DFT results

At the vdW-DF-C09 level, CaGe4S5 (space group I4/mmm) shows a mean electron effective mass of 0.11 electron masses.
At the DFT-r2SCAN level, tetragonal BiGeSbSe4 (space group I-4m2) shows a formation energy of -0.18 eV per atom.